DFT results

vdW-DF3-opt2 run on titanium niobium tungsten nitride (Ti3Nb2W2N7) [P3m1], Hf incorporated on the W sublattice (HfW) (site 2 of 2), 12.5% Hf finished: average DOS within approximately ±0.4 eV of the Fermi level = 0.402 states/eV per atom
HISS run on palladium selenide (Pd3Se2) [R32] finished: average DOS within approximately ±0.4 eV of the Fermi level = 0.290 states/eV per atom
LDA run on VWBC [Pm] finished: average DOS within approximately ±0.4 eV of the Fermi level = 0.508 states/eV per atom
r²SCAN+SOC run on palladium silicide (Pd2Si) [P31m], Mg incorporated on the Pd sublattice (MgPd) (4-fold site), 1 in 18 finished: average DOS within approximately ±0.4 eV of the Fermi level = 0.166 states/eV per atom
optPBE-vdW run on scandium lead germanide (Sc2Pb3Ge) [Pm] finished: average DOS within approximately ±0.4 eV of the Fermi level = 0.643 states/eV per atom, mixing energy relative to ScGe2 and ScPb2 in the Cmcm structure = 62.52 meV atom⁻¹
HSE06 run on Ta2CrB6 [P6/mmm], P substituting for B (site 1 of 2), 1 in 24 finished: average DOS within approximately ±0.4 eV of the Fermi level = 0.234 states/eV per atom, DOS spin polarization near E_F = 1.45 %, total spin moment m_s of the cell = 10.3 Bohr magnetons, largest local spin magnetic moment μ_spin = 2.824 Bohr magnetons
HSE06 run on ScZr2Al intermetallic [P4/mmm], neutral Zr vacancy (VZr), 32-atom cell finished: average DOS within approximately ±0.4 eV of the Fermi level = 0.853 states/eV per atom
rMS-RPBEl run on Hf5Al intermetallic [P-62m] finished: average DOS within approximately ±0.4 eV of the Fermi level = 0.762 states/eV per atom
PBEsol run on strontium gold phosphide (SrAuP) [P-6m2], Ba incorporated on the Sr sublattice (BaSr) (site 1 of 2), 1 in 12 finished: average DOS within approximately ±0.4 eV of the Fermi level = 0.206 states/eV per atom
SG4 run on In4N3As [Cm] finished: average DOS within approximately ±0.4 eV of the Fermi level = 0.093 states/eV per atom
r²SCAN+SOC run on Sn5Ge4Si3 [Cm], neutral Ge vacancy (VGe) (next to 2 Ge and 2 Si), 36-atom cell finished: average DOS within approximately ±0.4 eV of the Fermi level = 0.159 states/eV per atom
HISS run on HfNb2Al2 intermetallic [P4/mbm], Si incorporated on the Al sublattice (SiAl), 1 in 12 finished: average DOS within approximately ±0.4 eV of the Fermi level = 0.406 states/eV per atom
r²SCAN run on Sc2Ge2Te5 [R3m], Sb incorporated on the Te sublattice (SbTe) (site 4 of 5), 1 in 20 finished: average DOS within approximately ±0.4 eV of the Fermi level = 0.179 states/eV per atom
PBEsol run on Nb2Mo3 intermetallic [P4/mmm], neutral interstitial H (H_i), 40-atom cell finished: average DOS within approximately ±0.4 eV of the Fermi level = 0.572 states/eV per atom
HSE06 run on TiCu3Zn4 intermetallic [P4/mmm] finished: average DOS within approximately ±0.4 eV of the Fermi level = 0.394 states/eV per atom
optB86b-vdW run on hafnium nickel germanide (Hf3Ni2Ge3) [Cmcm], Zr incorporated on the Hf sublattice (ZrHf) (9-fold site), 16.7% Zr finished: average DOS within approximately ±0.4 eV of the Fermi level = 0.544 states/eV per atom
r²SCAN run on YV2Al4 intermetallic [I4/mmm] finished: average DOS within approximately ±0.4 eV of the Fermi level = 0.651 states/eV per atom
r²SCAN run on hafnium titanium gallium antimonide (Hf3Ti7Ga3Sb3) [P-62m], neutral antisite Sb on the Hf sublattice (SbHf), 32-atom cell finished: average DOS within approximately ±0.4 eV of the Fermi level = 0.755 states/eV per atom
r²SCAN run on YZr5Ti6Ir6 intermetallic [P-1], far pair finished: average DOS within approximately ±0.4 eV of the Fermi level = 0.735 states/eV per atom
N12 run on Y2PdAg intermetallic [P4/mmm], neutral Pd vacancy (VPd), 32-atom cell finished: average DOS within approximately ±0.4 eV of the Fermi level = 0.801 states/eV per atom
HSE06 run on Ta7NbN4 [P3m1], neutral Ta vacancy (site 6 of 7), 48-atom cell finished: average DOS within approximately ±0.4 eV of the Fermi level = 0.347 states/eV per atom
r²SCAN run on ScCo4Al8 [I4/mmm], neutral Al vacancy (next to 5 Al, 4 Co and 1 Sc), 26-atom cell finished: average DOS within approximately ±0.4 eV of the Fermi level = 0.676 states/eV per atom
LDA (VWN) run on Nb2PtGa3 intermetallic [P63/mmc], neutral Pt vacancy (VPt), 36-atom cell finished: average DOS within approximately ±0.4 eV of the Fermi level = 0.427 states/eV per atom
LDA+U run on calcium copper oxide (CaCuO2) [P4/mmm], Cd incorporated on the Cu sublattice (CdCu), 25% Cd finished: average DOS within approximately ±0.4 eV of the Fermi level = 0.139 states/eV per atom
mBEEF run on La5Pt2Sn intermetallic [Fmmm], neutral La vacancy (VLa) (site 1 of 3), 32-atom cell finished: average DOS within approximately ±0.4 eV of the Fermi level = 0.965 states/eV per atom
HSE06 run on Sc4InSeS2 [P2/m] finished: average DOS within approximately ±0.4 eV of the Fermi level = 0.362 states/eV per atom
TM run on Ti5TaRu6 intermetallic [Immm], neutral antisite Ru on the Ti sublattice (RuTi) (site 1 of 3), 24-atom cell finished: average DOS within approximately ±0.4 eV of the Fermi level = 0.543 states/eV per atom
HSE06 run on SrNi3Si2 [P63/mmc], neutral B interstitial, 36-atom cell finished: average DOS within approximately ±0.4 eV of the Fermi level = 0.344 states/eV per atom
r²SCAN+SOC run on molybdenum vanadium sulfide (MoVS4), Cl incorporated on the S sublattice (Cl_S) (next to 2 Mo and 1 V) in a sheet, 1 in 24 finished: average DOS within approximately ±0.4 eV of the Fermi level = 0.429 states/eV per atom
HSE12s run on ZrTiMoCu [F-43m] finished: average DOS within approximately ±0.4 eV of the Fermi level = 0.625 states/eV per atom
TM run on Co4Ni2Cu [P3m1], Ag substituting for Ni (site 3 of 4), 25% Ag finished: average DOS within approximately ±0.4 eV of the Fermi level = 0.898 states/eV per atom, DOS spin polarization near E_F = -64.05 %, total spin moment m_s of the cell = 15.33 Bohr magnetons, largest local spin magnetic moment μ_spin = 1.797 Bohr magnetons
GAM run on Ta2Nb2Ru5Co intermetallic [Cm] finished: average DOS within approximately ±0.4 eV of the Fermi level = 0.644 states/eV per atom